First-principles data

| Compound | Symmetry | Case | Theory | Minimum anti-site pair energy [eV] |
|---|---|---|---|---|
| TaMn3 | P3m1 | - | r2SCAN | -0.18 |
| LiCuGa2Se4 | I-4 | - | r2SCAN | -0.03 |
| Y2Rh2Ga | Immm | elements: metals | r2SCAN | 1.32 |
| LiSc2O | R-3m | - | r2SCAN | 0.68 |